crystal; space group; system; method; remark; result
bixbyite In2O3; Ia-3; Mg on In's site next to Zr on In's site, charge +1, spin 1/2, on the In site with 6 O at a mean 2.18 Å and the In site with 6 O at a mean 2.19 Å, about C1 symmetry, nucleus: In with 6 O at 2.12 to 2.32 Å, 4.82 Å from the atom with the most spin; PBEsol on HSE06 geometries; -; "¹¹⁵In nuclear quadrupole coupling constant -91.1 MHz; N↑ − N↓ in the atom's Voronoi cell 0.002 electrons"
cubic gallium phosphide; -; gold interstitial, in the lowest-lying minimum on its diffusion path; HSE06; "a rival form or path lies close; not checked against measurements"; "charge-state +1 relaxation volume, Fermi level pinned to the valence band edge 23.7 Å³; trace of the relaxation volume tensor for q = +1, EF at the CBM 20.5 Å³"
antiparallel bilayer of H-WTe2 on HfS2 midway between AbC AcA and AbC BaB stacking; -; stacking listed bottom to top, anions in uppercase, layers strained to a common in-plane lattice constant; rev-vdW-DF2; "not checked against measurements; rough, as the gap is nearly or fully closed"; electrostatic potential offset between vacuum plateaus (top minus bottom) 451.6 mV
the aqueous cleavage of the Mo-O bond of MoO2(OH)-OMoO2OH (a cluster model of MoO3) by F⁻; -; 2 further explicit waters, etchant at 1 mol/L, a path on which the metal first binds the new group; ωB97M-V/SMD//B3LYP-D4; "this method missed its lab check; the metal has fewer neighbors than in many solids, so may react far more easily than its film; the metal may hold too few waters; ωB97M-V's barriers on metals are below measured ones; forms with a further bridge, which can be much lower, were left out"; "Gibbs energy of activation at 25 °C taken as the largest increase from the reactants or any preceding minimum 46.0 kJ/mol; lg(k/s⁻¹) per bond from Eyring theory at 25 °C and c(etchant) = 1 mol/L 4.7"
Hf–O bond cleavage in Hf(OH)2F-OHf(OH)3 (a cluster model of HfO2) by H3PO4 in aqueous solution; -; 1 M etchant, 3 more waters treated explicitly, bond from the metal to the incoming group forms first; ωB97M-V/SMD//B3LYP-D4; "this method missed its lab check; includes the metal's uptake of water; the metal may hold too few waters; forms with a further bridge, which can be much lower, were left out"; "ΔE(TS2, H transfer) relative to separated reactants -221.1 kJ/mol; ΔEel of INT2 vs. separated reactants (scissile bond intact, new non-aqua ligand on the metal) -247.0 kJ/mol; third-step (Hf–O bond scission) transition-state electronic energy relative to the reactants at infinite separation -193.8 kJ/mol"
α-cristobalite SiO2(101) with 4.9 single silanols per nm²; -; "etch step (*O)3SiF + HF(g) + H2O(g) → (*O)2SiF2 + *OH + H2O(g) (HF breaking the Si-O back bond, with H2O as the proton's relay; biaxially strained by +2%), 1.70 nm² cell"; r²SCAN+rVV10; -; "Si-F distance at the transition state (a bond that the reaction forms) 1.78 Å; transition-state O-H distance, shorter of the two bonds made 1.03 Å; transition-state O-H distance, longer of the two bonds made 1.63 Å; scissile F–H bond length in the transition structure 1.49 Å; scissile O–H bond length in the transition structure 1.02 Å; scissile Si–O bond length in the transition structure 1.72 Å"
interstitial hydrogen near the Al2O3/Si(001) heterointerface; -; 0.0 Å into the amorphous Al2O3 from interface 2, the lower (001) face of Si against Al2O3, bonded to 1 Si at charge +1, bonded to 1 Si at charge -1; HSE06; "one site in one model; a metastable level; its rebonding leaves an atom further out short of a bond; this method missed its lab check; includes rebonding"; "energy level above the valence band of silicon for a vertical change of charge state from 0 to +1 0.10 eV; E_rel (q: 0 → +1, after the vertical transition) 0.88 eV; mass-weighted distortion ΔQ (+1/0) 3.7 amu^½ Å"
Er-doped polar orthorhombic ZrO2 (Pca2₁) with Er on 6.25% of cation sites and charge-compensating vacancies on 1.56% of O sites; -; ε = +2% (biaxial), (001) film, Zr30Er2O63 SQS supercell, uniform P reversal along the tetragonal-mediated path; LDA; "not checked against measurements; the tetragonal structure is no minimum here, so the path may pass by others"; "ferroelectric switching energy barrier 34.7 meV per formula unit; ΔE(reversed − initial), same dopant site occupancy 10.0 meV per formula unit; c-axis spontaneous polarization, half the polarization change on switching 45.7 μC/cm2"
amorphous Ga-Zn mixed oxide with a molar Ga-to-Zn ratio of 1:5; -; "O atom (bonded to 1 Ga and 3 Zn; to 3 Zn without the defect; 2.90 Å from the defect) at interstitial H (charge -1; as H on metal; nearest metals Zn at 1.7 Å, Zn at 1.8 Å, Zn at 2.9 Å, Zn at 3.0 Å and Ga at 3.1 Å)"; LAK on r²SCAN geometries; "such values missed their lab check; a learned potential made the glass; usually not the lowest form at this charge"; ¹⁷O quadrupolar coupling constant C_Q -1.56 MHz
the gas-phase dissociative ionization e⁻ + LaCl2(NiPr2) → LaCl2⁺ + NiPr2 + 2 e⁻; -; -; PBE0-D3(BJ)//ωB97X-D3(BJ); not checked against measurements; 0 K thermochemical limit for the reaction 9.59 eV
monoclinic zirconium dioxide; -; aluminum–tantalum complex (Al_{Zr}–Ta_{Zr}), net charge 0 e; r²SCAN; -; "Bader charge of one O atom 3.8 Å from the defect center -1.33 e; Bader charge of one Zr atom 4.3 Å from the defect center 2.66 e"
shorted MIM capacitor with a wurtzite Al0.67Sc0.33N(0001) dielectric and Mo(110) electrodes; -; 8 cation planes thick, ordered alloy with zigzag chains of the rarer cation, bcc Mo strained to fit the film, abrupt single-domain model, with Nb in place of the metal of the electrode's first plane at its top interface, at the bottom electrode; LDA on r²SCAN+rVV10 geometries; "the same calculation in r2SCAN+rVV10 missed its lab check; includes any change in the interface's bonding"; change in electron Schottky barrier height on polarization reversal (P away from minus toward the electrode) -0.37 eV
amorphous Ga-Zn mixed oxide with a molar Ga-to-Zn ratio of 1:2; -; O atom (bonded to 1 Ga and 2 Zn at 1.81 to 2.10 Å), undefected host, quenched structure no. 4; r²SCAN with semicore states; "such values missed their lab check; a learned potential made the glass"; ¹⁷O quadrupolar coupling constant C_Q -2.68 MHz
zinc-blende ZnS; -; silicon-for-zinc substitution; r²SCAN with HSE06 band edges; a further charge may be stable; "highest thermodynamically stable charge state 2 e; lowest value of q among the stable charge states 0.00 e"
Ru-site Mg in amorphous Ru80P20; -; unweighted average over sites; RPBE on r²SCAN geometries; "not checked against measurements; a learned potential made the glass; other atoms move most in some hops; some hops end in hardly any well; only 2 sites gave a value; sites were chosen for an easy hop of the host's atom"; vacancy-mediated migration barrier into an adjacent Ru vacancy 0.34 eV
Ta2C; P-3m1; V migration by the vacancy mechanism, on Ta's site, paired with a vacancy of Ta; PBEsol on r²SCAN geometries; not checked against measurements; solute–vacancy binding energy (positive = attractive) 0.09 eV